Calculated properties

compound & symmetry & case & theory & work function φ [eV] \\
\hline
VTa4Si3 & I4/mcm, #140 & (210)-oriented surface & r²SCAN & 4.39 \\
Mg3CuAu4 & P4/mmm & (104) surface & r²SCAN & 4.24 \\